First-principles data

1. Ge2TeS (space group P21/m), holes: r2SCAN + SOC (remark: The undoped crystal's own electrons and holes change the coefficient by 10 μV/K or more up to 10¹⁸ per cm³ at 600 K and up to 10¹⁹ at 900 K, and the second set's often at heavier doping and lower temperature too. Those values hang on the gap, and on giving electrons and holes the same relaxation time. r2SCAN usually makes a gap too narrow. HSE06 gives these bands a gap of 0.83 eV) peak thermoelectric power factor per relaxation time at 300 K 45 ×10¹⁰ W/(m K² s), peak thermoelectric power factor per relaxation time at 600 K 100 ×10¹⁰ W/(m K² s), peak thermoelectric power factor per relaxation time at 900 K 140 ×10¹⁰ W/(m K² s)
2. La1 P3 Sr3 (space group P2_13): r2SCAN and r2SCAN+rVV10 high-frequency relative permittivity 8.69, ionic dielectric constant 14.5, refractive index n 2.95, birefringence 0.000, below-gap reflectance 0.243, αe 33.2 Å³ per formula unit
3. dittmarite-type KMgPO4·H2O, hole-type charge carriers: HSE06 + SOC (remark: The holes are so heavy that they may hop rather than move in bands, which the calculation assumes) S at carrier concentration 1e+18 cm⁻³ and T = 300 K 861 μV K⁻¹, S at carrier concentration 1e+19 cm⁻³ and T = 300 K 662 μV K⁻¹, S at carrier concentration 1e+20 cm⁻³ and T = 300 K 464 μV K⁻¹, S at carrier concentration 1e+21 cm⁻³ and T = 300 K 267 μV K⁻¹
4. Ga1 La5 Te8 (space group I-4), mobile electrons: HSE06 + SOC S at carrier concentration 1e+18 cm⁻³ and T = 300 K -399 μV K⁻¹, S at carrier concentration 1e+19 cm⁻³ and T = 300 K -211 μV K⁻¹, S at carrier concentration 1e+20 cm⁻³ and T = 300 K -85 μV K⁻¹, S at carrier concentration 1e+21 cm⁻³ and T = 300 K -59 μV K⁻¹
5. Ca1 Gd2 O4 (space group Fd-3m): r²SCAN (remark: without LO-TO splitting) highest phonon wavenumber at q = 0 (without LO–TO splitting) 542 cm-1
6. Ba1 O7 Pr2 Sc2 (space group P4_2/mnm): r²SCAN rms atomic displacement of barium per Cartesian direction at 0 K 0.037 Å, rms atomic displacement of praseodymium per Cartesian direction at 0 K 0.032 Å, rms atomic displacement of scandium per Cartesian direction at 0 K 0.039 Å, rms atomic displacement of oxygen per Cartesian direction at 0 K 0.059 Å
7. Al1 Ba1 N5 O3 Si4 (space group Cmc2_1): r²SCAN highest lattice vibrational frequency 1193 cm-1, highest LO phonon frequency at Γ 1193 cm-1, centroid of the phonon DOS 537 cm-1, Debye characteristic temperature from the first moment of the phonon spectrum 1030 K, largest phonon band gap 68 cm-1, zero-point energy 99.8 meV per atom
8. S3 Sn1 Sr1 (space group Pnma), mobile electrons: r2SCAN + SOC (remark: The undoped crystal's own electrons and holes change the coefficient by 10 μV/K or more up to 10¹⁸ per cm³ at 900 K, and the second set's often at heavier doping and lower temperature too. Those values hang on the gap, and on giving electrons and holes the same relaxation time. r2SCAN usually makes a gap too narrow. HSE06 gives these bands a gap of 1.61 eV) S at carrier concentration 1e+18 cm⁻³ and T = 300 K -525 μV K⁻¹, S at carrier concentration 1e+19 cm⁻³ and T = 300 K -329 μV K⁻¹, S at carrier concentration 1e+20 cm⁻³ and T = 300 K -151 μV K⁻¹, S at carrier concentration 1e+21 cm⁻³ and T = 300 K -35 μV K⁻¹
9. La3Ir2B2N3 (space group I4/mmm): r²SCAN a-axis resistivity at 300 K 33 micro-ohm cm, ρc(300 K) 58 micro-ohm cm
10. BaAu2GeSe3S (space group P1): r2SCAN and r2SCAN+rVV10 (remark: signs depend on the cell's orientation) electro-optical coefficient r51 -0.58 pm/V, electro-optical coefficient r13 0.47 pm/V, electro-optical coefficient r52 -0.40 pm/V, electro-optical coefficient r41 0.15 pm/V, electro-optical coefficient r33 0.12 pm/V, electro-optical coefficient r23 0.01 pm/V
11. B1 Ga7 N8 (space group Cm), mobile electrons: r2SCAN + SOC S at carrier concentration 1e+18 cm⁻³ and T = 900 K -451 μV K⁻¹, S at carrier concentration 1e+19 cm⁻³ and T = 900 K -258 μV K⁻¹, S at carrier concentration 1e+20 cm⁻³ and T = 900 K -99 μV K⁻¹
12. Er(SeO3)Cl (space group Pnma), at 600 K: r²SCAN median group velocity of heat-carrying phonons along the direction of highest thermal conductivity 2.1 km/s, τ_median of heat carriers along the axis of largest κ 2.5 ps
13. B3 La1 Mg1 O7 (space group Cmme), at 300 K: r²SCAN 100 × F_cubic/F_harmonic at classical thermal displacements 11, Γ_4ph as a percentage of Γ_total for heat-carrying phonons 6, tunnelling contribution as a percentage of thermal conductivity 7
14. Bi3 Sc4 Te1 (space group Cmmm): PBEsol + SOC electron-phonon coupling parameter λep 0.22, share of the total EPC constant due to the three lowest-frequency phonon branches 16 %, SC transition temperature (Tc) 0.00 K, Tc (anisotropic) 0.00 K, phonon-enhanced Sommerfeld coefficient 8.5 mJ/(K² mol of formula units), density of states at the Fermi level for both spins 0.37 per eV per atom
15. Mg3Al14O24 (space group Cm): r²SCAN (remark: signs depend on the cell's orientation) piezoelectric stress coefficient e11 -0.13 C/m2, piezoelectric stress coefficient e12 0.07 C/m2, piezoelectric stress coefficient e13 0.02 C/m2, piezoelectric stress coefficient e15 0.06 C/m2, piezoelectric stress coefficient e24 -0.06 C/m2, piezoelectric stress coefficient e26 0.06 C/m2
16. Al2 S2 Se2 Zn1 (space group C2): r²SCAN index of refraction (polarization at polar angle 88° from z, azimuth 180° from x) 2.266, nb 2.270, index of refraction (polarization at polar angle 2° from z, azimuth 0° from x) 2.292
17. Al2 Ca1 N6 Si2 Sr1 (space group P1), hole-type charge carriers: HSE06 + SOC S at carrier concentration 1e+18 cm⁻³ and T = 900 K 703 μV K⁻¹, S at carrier concentration 1e+19 cm⁻³ and T = 900 K 505 μV K⁻¹, S at carrier concentration 1e+20 cm⁻³ and T = 900 K 308 μV K⁻¹, S at carrier concentration 1e+21 cm⁻³ and T = 900 K 131 μV K⁻¹
18. chalcopyrite BeSnAs2, mobile electrons: r2SCAN + SOC (remark: The undoped crystal's own electrons and holes change the coefficient by 10 μV/K or more up to 10¹⁸ per cm³ at 900 K, and the second set's often at heavier doping and lower temperature too. Those values hang on the gap, and on giving electrons and holes the same relaxation time. r2SCAN usually makes a gap too narrow. HSE06 gives these bands a gap of 1.22 eV) S at carrier concentration 1e+18 cm⁻³ and T = 600 K -553 μV K⁻¹, S at carrier concentration 1e+19 cm⁻³ and T = 600 K -358 μV K⁻¹, S at carrier concentration 1e+20 cm⁻³ and T = 600 K -186 μV K⁻¹, S at carrier concentration 1e+21 cm⁻³ and T = 600 K -96 μV K⁻¹
19. Cr5 Ge3 (space group I4/mcm), at 300 K: r²SCAN 100 × F_cubic/F_harmonic at classical thermal displacements 20, Γ_4ph as a percentage of Γ_total for heat-carrying phonons 10, tunnelling contribution as a percentage of thermal conductivity 20
20. Dy3 Ga1 Ni1 S7 (space group P6_3): r²SCAN F_vib(50 K) 36 meV per atom, F_vib(100 K) 33 meV per atom, F_vib(200 K) 16 meV per atom, F_vib(298 K) -11 meV per atom, F_vib(600 K) -137 meV per atom, F_vib(1000 K) -362 meV per atom
21. Al3 C3 Y1 (space group P6_3/mmc), mobile electrons: HSE06 + SOC peak thermoelectric power factor per relaxation time at 300 K 10 ×10¹⁰ W/(m K² s), peak thermoelectric power factor per relaxation time at 600 K 29 ×10¹⁰ W/(m K² s), peak thermoelectric power factor per relaxation time at 900 K 53 ×10¹⁰ W/(m K² s)
22. Cr1 Cu1 S4 Zr1 (space group Cm), at 300 K: r²SCAN 50% thermal conductivity accumulation frequency at 100 nm grain size 51 cm-1, 90% thermal conductivity accumulation frequency at 100 nm grain size 156 cm-1
23. Ca1 P1 Pt1 (space group Pmc2_1), hole-type charge carriers: HSE06 + SOC S at carrier concentration 1e+18 cm⁻³ and T = 900 K -26 μV K⁻¹, S at carrier concentration 1e+19 cm⁻³ and T = 900 K -17 μV K⁻¹, S at carrier concentration 1e+20 cm⁻³ and T = 900 K 58 μV K⁻¹, S at carrier concentration 1e+21 cm⁻³ and T = 900 K 59 μV K⁻¹
24. Al5 Mo1 (space group P6_322): r²SCAN phonon energy at which the cumulative resistivity at 77 K reaches 50% of its total 23 meV